{"compound": "Ca₂PbSnSe₄", "space_group": "Cmmm", "method": "r²SCAN+rVV10", "ΔHf [eV per atom]": -1.4}
{"compound": "KNbWO6", "space_group": "Ima2", "method": "HSE", "ΔHf [eV per atom]": -2.4}
{"compound": "Li6NiCo2O6F3", "space_group": "C2/m", "method": "r²SCAN+U", "ΔHf [eV per atom]": -2.1}
{"compound": "NaLiMg₂H₆", "space_group": "R3", "method": "GGA-PBEsol", "ΔHf [eV per atom]": -0.2}
{"compound": "Ar₂Hg", "space_group": "P3̄m1", "method": "r²SCAN+rVV10", "ΔHf [eV per atom]": 0.0}
{"compound": "Na₂MgF₄", "space_group": "Pbam", "method": "r²SCAN+rVV10", "ΔHf [eV per atom]": -3.4}
{"compound": "rubidium cadmium fluoride", "space_group": "R3̄", "method": "r²SCAN", "ΔHf [eV per atom]": -2.7}
{"compound": "rutile MnF2", "space_group": "P42/mnm", "method": "HSE", "ΔHf [eV per atom]": -2.9, "measured": "formation enthalpy -189 kcal/mol, or -2.73 eV/atom (single crystal, 298 K)"}
{"compound": "Hf₆FeBi₂", "space_group": "P6̄2m", "method": "r²SCAN", "ΔHf [eV per atom]": -0.2}
{"compound": "HoPd₅Ge", "space_group": "P4/mmm", "method": "r²SCAN", "ΔHf [eV per atom]": -0.8}
{"compound": "PdGeS", "space_group": "Pmn21", "method": "r²SCAN+rVV10", "ΔHf [eV per atom]": -0.5}
{"compound": "Bi₂Br₃Cl₃", "space_group": "P3̄1m", "method": "r²SCAN+rVV10", "ΔHf [eV per atom]": -1.0}
{"compound": "NaSrAu4", "space_group": "F-43m", "method": "r²SCAN", "ΔHf [eV per atom]": -0.6}
{"compound": "potassium hexachloromolybdate(IV)", "space_group": "I4/mmm", "method": "r²SCAN+rVV10", "ΔHf [eV per atom]": -1.7, "measured": "K2MoCl6 (Fm-3m): formation enthalpy -1475 kJ/mol, or -1.699 eV/atom (single crystal, 298 K)"}
{"compound": "Li₂BeSbH", "space_group": "R3m", "method": "HSE", "ΔHf [eV per atom]": -0.4}
{"compound": "Li₄ZnP₂", "space_group": "R3m", "method": "r²SCAN", "ΔHf [eV per atom]": -0.7}
{"compound": "HgCdSiTe₄", "space_group": "Pc", "method": "r²SCAN+rVV10", "ΔHf [eV per atom]": -0.2}
{"compound": "AgZnPO4", "space_group": "I-4", "method": "r²SCAN", "ΔHf [eV per atom]": -1.8}
{"compound": "rhombohedral mercury titanate", "space_group": "R3c", "method": "r²SCAN", "ΔHf [eV per atom]": -2.1}
{"compound": "potassium pentafluorodistannate(II)", "space_group": "I4/mmm", "method": "r²SCAN+rVV10", "ΔHf [eV per atom]": -2.6}
{"compound": "BaSrGeO₄", "space_group": "Pnma", "method": "r²SCAN", "ΔHf [eV per atom]": -2.7}
{"compound": "Ca₆HgSI₆Cl₆", "space_group": "R3̄", "method": "r²SCAN", "ΔHf [eV per atom]": -2.0}
{"compound": "YRu", "space_group": "Pm3̄m", "method": "r²SCAN+rVV10", "ΔHf [eV per atom]": -0.3}
{"compound": "LuRu₃C", "space_group": "Pm3̄m", "method": "r²SCAN", "ΔHf [eV per atom]": -0.3}
{"compound": "CsLiCdSe₂", "space_group": "I4̄m2", "method": "r²SCAN+rVV10", "ΔHf [eV per atom]": -1.3}
{"compound": "NbReSi", "space_group": "P6̄2m", "method": "GGA-PBEsol", "ΔHf [eV per atom]": -0.6}
{"compound": "CsLaO₂", "space_group": "R3̄m", "method": "r²SCAN", "ΔHf [eV per atom]": -2.8}
{"compound": "SrGa₂Al₆", "space_group": "P4/mmm", "method": "r²SCAN+rVV10", "ΔHf [eV per atom]": -0.2}
{"compound": "KBiO2", "space_group": "C2/c", "method": "HSE", "ΔHf [eV per atom]": -1.3}
{"compound": "Sr₃Hg₂Te₂", "space_group": "R3̄m", "method": "r²SCAN", "ΔHf [eV per atom]": -1.3}
{"compound": "MgPd₂Sn₂", "space_group": "P3̄m1", "method": "GGA-PBEsol", "ΔHf [eV per atom]": -0.6}
{"compound": "Ta3O7", "space_group": "I-4m2", "method": "r²SCAN", "ΔHf [eV per atom]": -3.0}